Computed values

gas-phase ion-pair formation e⁻ + Si(OMe)(OEt) → Si(OEt)⁺ + OCH3⁻ + e⁻; B2GP-PLYP-D3(BJ)//ωB97X-D3(BJ) (remark: not checked against measurements); thermochemical onset at 0 K 9.28 eV
neutral loss of OH on electron ionization of gaseous MgBr(OH) (products: MgBr⁺ + OH + 2 e⁻); PBE0-D3(BJ)//ωB97X-D3(BJ) (remark: not checked against measurements); thermochemical onset at 0 K 12.07 eV
reaction ZnHCl(g) + e⁻ → ZnH⁺(g) + Cl(g) + 2e⁻; PBE0-D3(BJ)//ωB97X-D3(BJ) (remark: not checked against measurements); thermochemical onset at 0 K 12.49 eV
gas-phase ion-pair formation e⁻ + SnH3(NMe2) → SnH2(NMe2)⁺ + H⁻ + e⁻; PBE0-D3(BJ)//ωB97X-D3(BJ) (remark: not checked against measurements); thermochemical onset at 0 K 8.92 eV
electron-impact ion-pair formation from gas-phase SbO2(OH) giving SbO(OH)⁺ and O⁻; CCSD(T)//ωB97X-D3(BJ) (remark: not checked against measurements); thermochemical onset at 0 K 10.83 eV
gas-phase dissociative ionization e⁻ + SiF4(PMe3) → SiF4⁺ + PMe3 + 2 e⁻; r2SCAN-D4//ωB97X-D3(BJ) (remark: not checked against measurements); thermochemical onset at 0 K 15.01 eV
the gas-phase dissociative ionization e⁻ + SiBrI3 → SiBrI2⁺ + I + 2 e⁻; CCSD(T)//ωB97X-D3(BJ) (remark: not checked against measurements); thermochemical onset at 0 K 10.10 eV
gas-phase ion-pair formation e⁻ + CuCl(vtms) → CuCl⁻ + SiMe3(vinyl)⁺ + e⁻, vtms: vinyltrimethylsilane; r2SCAN-D4//ωB97X-D3(BJ) (remark: not checked against measurements); thermochemical onset at 0 K 9.43 eV
gas-phase dissociative electron attachment e⁻ + MoCpCl(CO)2 → MoCpCl(CO)⁻ + CO; B2GP-PLYP-D3(BJ)//ωB97X-D3(BJ) (remark: not checked against measurements; a ground state's spin is unsure); thermochemical onset at 0 K 0.05 eV
gas-phase dissociative electron attachment e⁻ + SeMe(SiH3) → SeMe + SiH3⁻; PBE0-D3(BJ)//ωB97X-D3(BJ) (remark: not checked against measurements); thermochemical onset at 0 K 1.75 eV
dissociation of an isolated TaCl3 molecule into TaCl2 and Cl⁻ upon capture of a free electron; CCSD(T)//ωB97X-D3(BJ) (remark: not checked against measurements; a ground state's spin is unsure); thermochemical onset at 0 K 1.27 eV
gas-phase dissociative electron attachment e⁻ + InH(OMe) → In(OMe) + H⁻; CCSD(T)//ωB97X-D3(BJ) (remark: not checked against measurements); thermochemical onset at 0 K 0.09 eV